DFT results

[PBEsol+SOC] MgRuAl (space group Pmmm): magnetic moment = 0.06 μB per atom
[WC] rock-salt CrC, biaxial ε∥ = -0.8%, (110) plane: magnetic moment = 0.63 μB per atom